Simulation summary

Cu5GeP [P4/mmm]
functional: r²SCAN, from the Fermi surface
mean plasma frequency: 6.04 eV

Nb2LaBaO6 [#65]
functional: r²SCAN, from the Fermi surface
mean plasma frequency: 3.70 eV